Crystal, Symmetry, System, Method, Calculated energy band gap [eV]
ordered Cs0.5K0.5Te0.5Se0.5, "P3m1, no. 156", on the lattice of CsRbTeSe, sX-LDA, 1.0